First-principles data

Task: estimate the r²SCAN+rVV10 result for neutral antisite iron on the tantalum sublattice (8-fold site) in Ta3W2Fe in P4/mmm (24-atom host supercell).
Answer: DOS near EF (about ±0.4 eV) 0.662 states/eV per atom, spin polarization near the Fermi level 28.93 %, cell spin magnetic moment 4.737 μ_B and highest spin magnetic moment among all atomic sites 2.394 μ_B

Task: estimate the PBEsol result for Ti3ZnAl in Cmcm.
Answer: B0 118 GPa

Q: What does r²SCAN+SOC give for neutral antisite vanadium on the tungsten sublattice in V3W in Fm-3m (32-atom host supercell) (remark: doubtful: the average over energy may be far from the value at the Fermi level itself, and can even change the other way)?
A: The DOS near EF (about ±0.4 eV) is 1.350 states/eV per atom.

Q: What does PBEsol give for HfFe4Ni in F-43m?
A: The formation energy per atom is -0.14 eV/atom.

Task: estimate the r²SCAN result for Hg6TeS5 in P1.
Answer: effective mass of electrons 0.52 m_0

Task: estimate the HSE06 result for AlBN2 in R3m.
Answer: cell parameter a 2.841 Å, c-axis length 13.95 Å, ρ 3.361 g/cm3, average nearest-neighbor distance 1.638 Å and shortest nearest-neighbor distance 1.517 Å

Q: What does r²SCAN give for the (100) surface of BaSiTe3 in P-1 (22.6 Å film)?
A: The specific surface energy is 0.12 J m⁻².

Q: What does LDA give for the (001) surface plane of Ge5Si in C2/m (10.2 Å film with H-terminated surfaces) (remark: doubtful: it includes the strain energy of another functional's geometry)?
A: The surface energy γ relative to the bulk crystal and gas-phase H2 is 0.420 J m⁻².

Task: estimate the HISS result for the (110) surface plane of FeZn in P4/mmm (slab thickness = 10.7 Å).
Answer: theoretical VBM–CBM gap 0.00 eV

Task: estimate the HISS result for the (010) surface plane of CdHgZnSe3 in Cm (slab thickness = 10.5 Å).
Answer: theoretical VBM–CBM gap 2.18 eV

Task: estimate the r²SCAN+rVV10 result for perovskite CaCrO3 (remark: not the ground state).
Answer: theoretical VBM–CBM gap 0.00 eV

Task: estimate the WC result for a (001)-oriented film of Au2Al (~11 Å thick, outermost Au replaced by Ag).
Answer: DOS near EF (about ±0.2 eV) 0.244 states/eV per atom